DFT results

DD-PBE0 on HSE06 geometries predicts that Ca on Ga's site next to Si on Ga's site in β-Ga2O3 [C2/m] (charge +1, spin 1/2, on the Ga site with 4 O at a mean 1.84 Å and the Ga site with 6 O at a mean 2.00 Å, about C1 symmetry, nucleus: Ga with 4 O at 1.83 to 1.87 Å, 4.28 Å from the atom with the most spin) has a quadrupole coupling eQVzz/h of ⁶⁹Ga of 17.9 MHz and a net spin on the atom (in its Voronoi cell) of 0.001 electrons.
HSE06 predicts that the Mn_Ga-Ge_Ga complex in wurtzite gallium nitride (charge +1, spin 2, about C1 symmetry, nucleus: Ga with 4 N at 1.94 to 1.97 Å, 3.18 Å from the atom with the most spin) has a quadrupole coupling eQVzz/h of ⁶⁹Ga of 8.56 MHz, a field-gradient asymmetry η of 0.74, a net spin on the atom (in its Voronoi cell) of 0.010 electrons, a net s spin on the atom (in its PAW sphere) of 0.004 electrons and a net p spin on the atom (in its PAW sphere) of 0.008 electrons.